Relaxed structures from a DFT study of interstitial N at the Lomer edge dislocation in Ge (Fd-3m)

They can include metastable forms and reference structures, such as a clean host or a free molecule. Learned potentials proposed many of the starting structures, and made any amorphous part.

The defect in the dipole's cell (Ge560N, charge -3), relaxed in r2SCAN:
561
Lattice="19.962 -20.1924 -2.0262 19.9653 20.1924 1.9898 0 0 16.0607" pbc="T T T"
Ge 30.606 -4.922 -0.377
Ge 28.532 -6.376 -0.076
Ge 32.682 -6.373 -0.078
Ge 34.802 -4.953 -0.058
Ge 20.053 -18.035 -0.015
Ge 22.155 -16.592 -0.019
Ge 18.195 -16.523 -0.001
Ge 20.502 -12.263 -0.012
Ge 24.499 -12.294 -0.016
Ge 16.592 -12.205 -0.009
Ge 12.661 -12.079 -0.004
Ge 26.562 -10.884 -0.017
Ge 10.645 -10.757 -0.004
Ge 14.667 -10.758 -0.008
Ge 18.567 -10.789 -0.012
Ge 22.512 -10.82 -0.016
Ge 8.647 -6.766 -0.006
Ge 12.648 -6.765 -0.01
Ge 16.53 -6.6 -0.012
Ge 20.41 -6.49 -0.018
Ge 24.444 -6.451 -0.032
Ge 10.647 -5.471 -0.009
Ge 6.78 -5.259 -0.006
Ge 14.515 -5.259 -0.011
Ge 18.372 -5.055 -0.015
Ge 22.351 -5.032 -0.023
Ge 26.414 -4.956 -0.047
Ge 9.402 -1.307 -0.008
Ge 11.897 -1.307 -0.01
Ge 5.634 -0.821 -0.004
Ge 15.663 -0.821 -0.014
Ge 1.607 -0.743 0
Ge 19.688 -0.745 -0.017
Ge 23.716 -0.687 -0.019
Ge 37.5 -0.683 -0.037
Ge 27.73 -0.46 0.007
Ge 33.485 -0.46 0.001
Ge 30.607 -3.242 1.727
Ge 28.229 -1.943 1.943
Ge 32.984 -1.943 1.937
Ge 19.673 -19.444 1.989
Ge 22.337 -15.163 1.991
Ge 18.373 -15.115 2.005
Ge 24.425 -13.751 1.99
Ge 20.409 -13.686 1.997
Ge 16.523 -13.577 2
Ge 10.646 -9.418 2.001
Ge 14.67 -9.415 1.998
Ge 18.571 -9.391 1.994
Ge 22.519 -9.363 1.988
Ge 26.577 -9.359 1.974
Ge 30.609 -9.348 1.968
Ge 8.63 -8.097 2.002
Ge 12.662 -8.096 1.998
Ge 16.597 -7.972 1.996
Ge 20.505 -7.917 1.991
Ge 24.521 -7.913 1.981
Ge 28.585 -7.838 1.963
Ge 10.649 -4.169 1.999
Ge 6.868 -3.897 2.001
Ge 14.431 -3.896 1.997
Ge 18.19 -3.638 1.992
Ge 22.17 -3.6 1.986
Ge 26.278 -3.496 1.968
Ge 34.938 -3.492 1.958
Ge 8.874 -2.596 2
Ge 12.423 -2.597 1.998
Ge 5.184 -2.217 2.002
Ge 16.116 -2.217 1.994
Ge 20.068 -2.15 1.99
Ge 24.083 -2.109 1.983
Ge 37.135 -2.108 1.964
Ge 8.276 1.968 2.001
Ge 13.021 1.968 1.995
Ge 4.109 2.111 2.008
Ge 17.186 2.111 1.99
Ge 21.198 2.157 1.991
Ge 25.119 2.257 2.014
Ge 36.097 2.257 2.003
Ge 28.838 2.623 1.989
Ge 32.378 2.621 1.987
Ge 10.648 3.234 1.997
Ge 6.303 3.492 2.002
Ge 14.992 3.494 1.993
Ge 19.098 3.603 1.991
Ge 23.055 3.67 2.002
Ge 26.826 3.915 1.99
Ge 34.389 3.915 1.986
Ge 30.608 4.198 1.995
Ge 8.623 7.805 1.999
Ge 12.671 7.806 1.995
Ge 16.756 7.901 1.997
Ge 20.753 7.932 1.991
Ge 24.662 7.987 1.989
Ge 28.595 8.113 1.99
Ge 10.647 9.31 1.997
Ge 14.693 9.312 2.003
Ge 18.743 9.375 1.991
Ge 22.688 9.405 1.989
Ge 26.588 9.433 1.988
Ge 24.731 13.592 1.985
Ge 16.813 13.746 1.982
Ge 20.849 13.705 1.986
Ge 22.889 15.138 1.986
Ge 18.907 15.163 1.985
Ge 30.607 -4.753 3.871
Ge 20.045 -18.04 3.998
Ge 22.148 -16.596 3.995
Ge 18.175 -16.541 4.004
Ge 20.506 -12.257 4
Ge 24.51 -12.278 3.99
Ge 16.593 -12.202 4.005
Ge 12.662 -12.073 4.009
Ge 26.576 -10.852 3.985
Ge 10.644 -10.755 4.01
Ge 14.669 -10.754 4.006
Ge 18.569 -10.786 4.002
Ge 22.517 -10.814 3.996
Ge 8.646 -6.766 4.01
Ge 12.649 -6.764 4.006
Ge 16.532 -6.599 4.003
Ge 20.415 -6.489 3.998
Ge 24.451 -6.449 3.99
Ge 28.573 -6.311 3.962
Ge 32.643 -6.309 3.958
Ge 10.646 -5.471 4.007
Ge 6.779 -5.259 4.009
Ge 14.516 -5.259 4.005
Ge 18.375 -5.055 4.001
Ge 22.358 -5.032 3.995
Ge 26.42 -4.95 3.984
Ge 34.797 -4.948 3.972
Ge 9.402 -1.307 4.007
Ge 11.897 -1.307 4.006
Ge 5.63 -0.822 4.011
Ge 15.667 -0.822 4.001
Ge 1.596 -0.747 4.014
Ge 19.697 -0.748 3.998
Ge 23.733 -0.698 3.996
Ge 37.483 -0.695 3.978
Ge 27.835 -0.561 3.987
Ge 33.379 -0.56 3.981
Ge 7.862 0.554 4.008
Ge 13.437 0.555 4.003
Ge 3.752 0.695 4.015
Ge 17.542 0.698 3.998
Ge 21.579 0.75 3.996
Ge 25.6 0.833 3.998
Ge 35.614 0.833 3.987
Ge 29.36 1.317 3.989
Ge 31.854 1.318 3.988
Ge 10.648 4.766 4.006
Ge 6.44 4.95 4.011
Ge 14.855 4.952 4.001
Ge 18.917 5.031 4
Ge 22.878 5.079 4.007
Ge 26.743 5.273 3.999
Ge 34.474 5.274 3.994
Ge 30.61 5.49 4.005
Ge 8.598 6.297 4.008
Ge 12.697 6.3 4.004
Ge 16.829 6.444 4.003
Ge 20.844 6.509 4.002
Ge 24.729 6.615 3.997
Ge 28.607 6.783 4
Ge 32.61 6.784 3.996
Ge 14.68 10.836 3.995
Ge 18.738 10.833 3.995
Ge 22.686 10.803 3.995
Ge 26.588 10.776 3.994
Ge 24.661 12.221 3.993
Ge 16.736 12.282 3.993
Ge 20.752 12.278 3.994
Ge 12.671 12.354 3.986
Ge 19.089 16.596 3.995
Ge 23.073 16.556 3.994
Ge 21.194 18.042 3.995
Ge 19.672 -19.445 6.005
Ge 22.338 -15.16 5.999
Ge 18.372 -15.116 6.004
Ge 20.408 -13.685 6.004
Ge 24.428 -13.746 5.993
Ge 16.522 -13.577 6.011
Ge 10.646 -9.418 6.017
Ge 14.67 -9.414 6.013
Ge 18.572 -9.39 6.009
Ge 22.52 -9.361 6.003
Ge 26.588 -9.345 5.988
Ge 30.608 -9.332 5.985
Ge 8.629 -8.097 6.018
Ge 12.662 -8.096 6.014
Ge 16.598 -7.971 6.011
Ge 20.506 -7.917 6.007
Ge 24.523 -7.914 6
Ge 28.594 -7.812 5.991
Ge 10.648 -4.169 6.015
Ge 6.867 -3.897 6.017
Ge 14.432 -3.896 6.012
Ge 18.193 -3.638 6.008
Ge 22.175 -3.601 6.004
Ge 26.289 -3.498 6.004
Ge 34.927 -3.495 5.993
Ge 30.608 -3.28 6.001
Ge 8.874 -2.596 6.015
Ge 12.423 -2.598 6.013
Ge 5.181 -2.218 6.018
Ge 16.117 -2.217 6.009
Ge 20.072 -2.152 6.006
Ge 24.091 -2.112 6.006
Ge 37.126 -2.111 5.987
Ge 28.261 -1.968 6.005
Ge 32.953 -1.968 5.999
Ge 8.275 1.967 6.016
Ge 13.024 1.967 6.01
Ge 4.104 2.109 6.022
Ge 17.188 2.111 6.004
Ge 21.205 2.151 6.005
Ge 25.144 2.223 6.008
Ge 36.068 2.222 5.999
Ge 28.832 2.597 6.005
Ge 32.382 2.596 6.003
Ge 10.649 3.232 6.012
Ge 6.301 3.49 6.017
Ge 14.995 3.493 6.007
Ge 19.104 3.599 6.006
Ge 23.072 3.652 6.006
Ge 26.828 3.904 6.004
Ge 34.385 3.905 5.999
Ge 30.607 4.172 6.003
Ge 8.626 7.82 6.01
Ge 12.668 7.822 6.006
Ge 16.746 7.916 6.003
Ge 20.748 7.939 6.004
Ge 24.661 7.99 6.003
Ge 28.593 8.118 6.003
Ge 10.646 9.334 6.008
Ge 14.681 9.341 6.005
Ge 18.738 9.382 6.004
Ge 22.686 9.408 6.003
Ge 26.585 9.437 6.002
Ge 24.729 13.593 6.001
Ge 16.807 13.747 6.004
Ge 20.845 13.706 6.003
Ge 22.886 15.138 6.001
Ge 18.902 15.163 6.003
Ge 20.052 -18.036 8.009
Ge 22.154 -16.592 8.006
Ge 18.191 -16.526 8.009
Ge 20.504 -12.26 8.013
Ge 24.506 -12.283 7.998
Ge 16.593 -12.205 8.018
Ge 12.661 -12.079 8.021
Ge 26.569 -10.865 7.985
Ge 10.644 -10.758 8.023
Ge 14.667 -10.758 8.019
Ge 18.568 -10.788 8.016
Ge 22.515 -10.815 8.009
Ge 8.646 -6.766 8.025
Ge 12.648 -6.764 8.021
Ge 16.531 -6.6 8.019
Ge 20.414 -6.49 8.014
Ge 24.452 -6.449 8.009
Ge 28.597 -6.301 8.006
Ge 32.619 -6.3 8
Ge 10.646 -5.472 8.022
Ge 6.779 -5.26 8.024
Ge 14.516 -5.259 8.02
Ge 18.374 -5.055 8.017
Ge 22.357 -5.033 8.014
Ge 26.428 -4.961 8.016
Ge 34.789 -4.958 8.004
Ge 9.402 -1.308 8.022
Ge 11.897 -1.307 8.021
Ge 5.629 -0.823 8.026
Ge 15.668 -0.822 8.016
Ge 1.596 -0.747 8.03
Ge 19.699 -0.749 8.014
Ge 23.735 -0.7 8.017
Ge 37.481 -0.696 7.998
Ge 27.844 -0.574 8.039
Ge 33.369 -0.573 8.035
Ge 7.86 0.553 8.022
Ge 13.438 0.554 8.017
Ge 3.752 0.694 8.029
Ge 17.544 0.697 8.011
Ge 21.581 0.749 8.013
Ge 25.606 0.827 8.017
Ge 35.609 0.828 8.008
Ge 29.36 1.312 8.018
Ge 31.854 1.313 8.016
Ge 10.648 4.77 8.015
Ge 6.44 4.953 8.022
Ge 14.854 4.955 8.011
Ge 18.914 5.034 8.009
Ge 22.879 5.078 8.005
Ge 26.743 5.272 8.008
Ge 34.473 5.273 8.003
Ge 30.609 5.488 8.002
Ge 8.598 6.302 8.015
Ge 12.697 6.304 8.011
Ge 16.826 6.449 8.008
Ge 20.843 6.509 8.008
Ge 24.728 6.615 8.009
Ge 28.608 6.781 8.006
Ge 32.61 6.783 8.002
Ge 14.669 10.849 8.007
Ge 18.736 10.835 8.012
Ge 22.685 10.804 8.01
Ge 26.587 10.777 8.01
Ge 24.66 12.221 8.009
Ge 16.733 12.282 8.013
Ge 20.751 12.278 8.01
Ge 12.661 12.379 8.01
Ge 19.084 16.595 8.014
Ge 23.07 16.555 8.01
Ge 21.19 18.039 8.012
Ge 30.608 -4.701 8.178
Ge 19.69 -19.438 10.02
Ge 22.339 -15.161 10.014
Ge 18.372 -15.115 10.022
Ge 20.408 -13.687 10.019
Ge 24.428 -13.748 10.006
Ge 16.524 -13.576 10.027
Ge 10.646 -9.421 10.031
Ge 14.669 -9.418 10.027
Ge 18.57 -9.392 10.024
Ge 22.517 -9.365 10.02
Ge 26.563 -9.381 9.993
Ge 30.608 -9.366 9.997
Ge 8.63 -8.099 10.032
Ge 12.661 -8.098 10.028
Ge 16.596 -7.974 10.026
Ge 20.504 -7.918 10.022
Ge 24.52 -7.917 10.017
Ge 28.566 -7.882 9.967
Ge 10.648 -4.17 10.03
Ge 6.868 -3.897 10.032
Ge 14.431 -3.896 10.027
Ge 18.189 -3.638 10.024
Ge 22.169 -3.602 10.022
Ge 26.275 -3.5 10.029
Ge 34.942 -3.497 10.018
Ge 8.874 -2.596 10.03
Ge 12.423 -2.597 10.028
Ge 5.184 -2.218 10.034
Ge 16.115 -2.217 10.025
Ge 20.067 -2.151 10.023
Ge 24.082 -2.113 10.029
Ge 37.136 -2.112 10.009
Ge 8.275 1.968 10.028
Ge 13.022 1.968 10.022
Ge 4.107 2.111 10.035
Ge 17.186 2.111 10.017
Ge 21.197 2.156 10.017
Ge 25.122 2.252 10
Ge 36.093 2.253 9.992
Ge 28.839 2.616 10.02
Ge 32.376 2.615 10.018
Ge 10.648 3.234 10.022
Ge 6.301 3.492 10.029
Ge 14.992 3.495 10.019
Ge 19.098 3.603 10.017
Ge 23.057 3.666 10.01
Ge 26.827 3.911 10.017
Ge 34.386 3.912 10.012
Ge 30.608 4.193 10.011
Ge 8.624 7.815 10.02
Ge 12.67 7.816 10.016
Ge 16.75 7.911 10.011
Ge 20.75 7.935 10.017
Ge 24.661 7.988 10.016
Ge 28.594 8.113 10.014
Ge 10.647 9.323 10.011
Ge 14.686 9.33 10.004
Ge 18.74 9.38 10.017
Ge 22.686 9.406 10.017
Ge 26.587 9.433 10.015
Ge 24.729 13.593 10.017
Ge 16.806 13.748 10.024
Ge 20.846 13.706 10.019
Ge 22.886 15.138 10.018
Ge 18.902 15.162 10.022
Ge 28.209 -1.934 10.109
Ge 33.003 -1.934 10.106
Ge 30.607 -3.15 10.518
Ge 20.056 -18.031 12.028
Ge 22.158 -16.59 12.024
Ge 18.196 -16.521 12.035
Ge 20.501 -12.264 12.029
Ge 24.501 -12.292 12.015
Ge 16.593 -12.205 12.034
Ge 12.661 -12.079 12.038
Ge 26.565 -10.88 12.004
Ge 10.645 -10.758 12.039
Ge 14.667 -10.758 12.035
Ge 18.567 -10.789 12.032
Ge 22.511 -10.821 12.025
Ge 8.647 -6.767 12.04
Ge 12.648 -6.766 12.036
Ge 16.53 -6.601 12.034
Ge 20.411 -6.491 12.03
Ge 24.448 -6.454 12.031
Ge 28.485 -6.469 12.014
Ge 32.733 -6.466 12.008
Ge 10.646 -5.472 12.037
Ge 6.781 -5.261 12.04
Ge 14.515 -5.26 12.035
Ge 18.372 -5.056 12.032
Ge 22.354 -5.035 12.031
Ge 26.418 -4.959 12.04
Ge 34.8 -4.958 12.029
Ge 9.402 -1.307 12.037
Ge 11.896 -1.307 12.036
Ge 5.635 -0.821 12.041
Ge 15.663 -0.821 12.031
Ge 1.608 -0.744 12.045
Ge 19.685 -0.746 12.029
Ge 23.708 -0.688 12.029
Ge 37.507 -0.684 12.01
Ge 27.692 -0.455 12.038
Ge 33.523 -0.453 12.034
Ge 7.864 0.555 12.037
Ge 13.434 0.557 12.032
Ge 3.76 0.697 12.044
Ge 17.536 0.7 12.026
Ge 21.561 0.755 12.028
Ge 25.529 0.893 12.019
Ge 35.686 0.895 12.009
Ge 29.349 1.316 12.025
Ge 31.865 1.316 12.023
Ge 10.648 4.766 12.029
Ge 6.44 4.952 12.036
Ge 14.854 4.953 12.025
Ge 18.913 5.034 12.023
Ge 22.88 5.077 12.023
Ge 26.742 5.274 12.025
Ge 34.475 5.274 12.02
Ge 30.61 5.492 12.021
Ge 8.598 6.298 12.027
Ge 12.697 6.3 12.023
Ge 16.826 6.448 12.021
Ge 20.844 6.507 12.023
Ge 24.728 6.616 12.024
Ge 28.607 6.782 12.023
Ge 32.611 6.784 12.019
Ge 14.693 10.814 12.013
Ge 18.74 10.83 12.028
Ge 22.687 10.802 12.025
Ge 26.589 10.773 12.024
Ge 24.662 12.219 12.024
Ge 12.688 12.311 11.989
Ge 16.736 12.278 12.029
Ge 20.753 12.277 12.026
Ge 19.09 16.594 12.032
Ge 23.074 16.555 12.026
Ge 21.195 18.041 12.029
Ge 30.609 -5.159 12.223
Ge 30.607 -2.475 13.343
N 30.61 -4.293 13.902
Ge 19.688 -19.439 14.035
Ge 22.34 -15.16 14.034
Ge 18.374 -15.114 14.046
Ge 20.409 -13.686 14.039
Ge 24.429 -13.748 14.029
Ge 16.524 -13.576 14.044
Ge 10.646 -9.421 14.047
Ge 14.668 -9.418 14.044
Ge 18.568 -9.394 14.04
Ge 22.51 -9.371 14.034
Ge 26.542 -9.417 14.029
Ge 30.609 -9.382 14.017
Ge 8.631 -8.099 14.048
Ge 12.661 -8.098 14.044
Ge 16.594 -7.974 14.041
Ge 20.5 -7.92 14.038
Ge 24.513 -7.931 14.031
Ge 28.538 -7.932 14.027
Ge 10.648 -4.169 14.044
Ge 6.868 -3.897 14.046
Ge 14.431 -3.896 14.042
Ge 18.188 -3.638 14.038
Ge 22.166 -3.594 14.034
Ge 26.297 -3.452 14.03
Ge 34.92 -3.45 14.02
Ge 8.874 -2.596 14.045
Ge 12.423 -2.597 14.043
Ge 5.186 -2.217 14.048
Ge 16.114 -2.215 14.039
Ge 20.063 -2.15 14.037
Ge 24.081 -2.103 14.033
Ge 37.137 -2.102 14.015
Ge 33.06 -1.781 14.047
Ge 8.277 1.969 14.045
Ge 13.02 1.969 14.039
Ge 17.183 2.113 14.034
Ge 21.193 2.16 14.035
Ge 25.114 2.261 14.043
Ge 36.1 2.262 14.034
Ge 28.84 2.619 14.031
Ge 32.375 2.617 14.029
Ge 10.649 3.235 14.04
Ge 6.304 3.493 14.045
Ge 14.991 3.495 14.035
Ge 19.094 3.606 14.035
Ge 23.053 3.671 14.037
Ge 26.827 3.913 14.034
Ge 34.387 3.914 14.029
Ge 30.608 4.196 14.032
Ge 8.623 7.804 14.037
Ge 12.673 7.806 14.033
Ge 16.754 7.903 14.029
Ge 20.754 7.931 14.033
Ge 24.661 7.988 14.033
Ge 28.594 8.113 14.032
Ge 10.647 9.306 14.031
Ge 14.691 9.315 14.025
Ge 18.743 9.374 14.033
Ge 22.687 9.406 14.032
Ge 26.588 9.433 14.032
Ge 24.731 13.591 14.031
Ge 16.81 13.741 14.045
Ge 20.848 13.704 14.035
Ge 22.889 15.137 14.033
Ge 18.905 15.16 14.04
Ge 28.155 -1.783 14.054
Ge 4.111 2.112 14.051
Ge 13.434 0.556 16.048
Ge 17.537 0.7 16.043
Ge 21.566 0.755 16.041
Ge 29.356 1.33 16.045
Ge 31.86 1.33 16.043
Ge 10.648 4.766 16.049
Ge 14.854 4.951 16.044
Ge 18.913 5.034 16.043
Ge 22.878 5.078 16.047
Ge 26.742 5.276 16.041
Ge 34.475 5.275 16.037
Ge 30.61 5.493 16.043
Ge 8.597 6.296 16.05
Ge 12.697 6.297 16.045
Ge 16.825 6.448 16.044
Ge 20.844 6.508 16.044
Ge 24.727 6.617 16.041
Ge 28.607 6.784 16.042
Ge 32.611 6.785 16.038
Ge 14.714 10.78 16.049
Ge 18.747 10.824 16.042
Ge 22.69 10.8 16.041
Ge 26.59 10.773 16.04
Ge 24.664 12.219 16.039
Ge 12.715 12.264 16.049
Ge 16.743 12.264 16.044
Ge 20.757 12.274 16.041
Ge 19.092 16.603 16.043
Ge 23.076 16.556 16.04
Ge 21.199 18.043 16.042
Ge 7.864 0.555 16.053
Ge 3.76 0.697 16.059
Ge 25.543 0.888 16.067
Ge 35.673 0.89 16.057
Ge 6.44 4.95 16.055
